Simulation summary

formula & space group & system & functional & result \\
\hline
Ba₃SiO & #221 & on the lattice of Sr3SiO & r²SCAN & nearest-neighbor distance averaged over all atoms 2.730 Å; average nearest-neighbor distance at the 2-coordinate Ba site 2.521 Å \\
Y₄PdAl₃ intermetallic & #25 & - & r²SCAN & enthalpy of formation -0.58 eV/atom \\
zirconium germanide Zr₅Ge & #189 & - & OFR2 & average DOS within approximately ±0.2 eV of the Fermi level 0.956 states/eV per atom \\
Bi₃SbS₃ & #11 & -1% biaxial strain in the (100) plane & revM06 & calculated band gap 2.42 eV \\